Calculations on theta-TaN (P-6m2) (+2.4% biaxial strain in the (0001) plane) with GGA-PBE yield an electronic DOS g(EF) of 0.036 states/eV per atom, a strain-induced change in total energy of 29.09 meV/atom and a mean in-plane stress σ∥ (positive = tensile) of 17.04 GPa.
Calculations on CuBiH4 (Cmmm, No. 65) (under 4 GPa pressure) with rev-vdW-DF2 yield an electronic DOS g(EF) of 0.205 states/eV per atom.